NaLiBe2As2 [P-3m1] was studied in DFT (r2SCAN), where its formation energy from the elements equals -0.55 eV atom⁻¹. MgCdHg4Te6 [P3m1, trigonal] was studied in optB88-vdW (remark: doubtful: it includes the strain energy of another functional's geometry), where its formation energy from the elements equals -0.26 eV atom⁻¹. LiBaInBi2 [I-4m2, tetragonal] was studied in DFT (r2SCAN), where its formation energy from the elements equals -0.73 eV atom⁻¹. Mo4ZnAlC2 [P-6m2, hexagonal] was studied in hybrid DFT (HSE06), where its formation energy from the elements equals -0.11 eV atom⁻¹. Within r²SCAN+SOC, GaB3P3Sb [Cm] is found to have a formation energy from the elements of -0.15 eV atom⁻¹. Within DFT (LDA), YAuIn5 [P4/mmm, tetragonal] is found to have a formation energy from the elements of -0.34 eV atom⁻¹. Within r²SCAN+rVV10, Ti6InPb [Pm-3, cubic] is found to have a formation energy from the elements of -0.15 eV atom⁻¹. CsNaH4N2 [Pm, monoclinic] was studied in DFT-PBEsol, where its formation energy from the elements equals -0.35 eV atom⁻¹. Mg7CdO8 [R-3m, rhombohedral] was studied in DFT-PBEsol, where its formation energy from the elements equals -2.58 eV atom⁻¹. LiCo2GaS4 [I-42m, tetragonal] was studied in DFT-PBEsol, where its formation energy from the elements equals -0.60 eV atom⁻¹. Ag2HgGeS2TeSe [P1, triclinic] was studied in DFT (LDA) (remark: doubtful: it includes the strain energy of another functional's geometry), where its formation energy from the elements equals -0.16 eV atom⁻¹. Cu2SiSe2Te [Imm2] was studied in hybrid DFT (HSE06) (remark: doubtful: it includes the strain energy of another functional's geometry), where its formation energy from the elements equals -0.35 eV atom⁻¹. HfCo2ZnGe2 [P-3m1, trigonal] was studied in TPSS (remark: doubtful: it includes the strain energy of another functional's geometry), where its formation energy from the elements equals -0.36 eV atom⁻¹. Na2LiPSe4 [I-4, tetragonal] was studied in AM05 (remark: doubtful: it includes the strain energy of another functional's geometry), where its formation energy from the elements equals -0.74 eV atom⁻¹. GaAl4Sb2As3 [R3m, rhombohedral] was studied in PET-OMat-S (machine-learned potential), where its formation energy from the elements equals -0.29 eV atom⁻¹. Mg4BiSbN6 [Cm, monoclinic] was studied in DFT (r2SCAN) (remark: doubtful: two programs disagree under PBEsol), where its formation energy from the elements equals -0.36 eV atom⁻¹.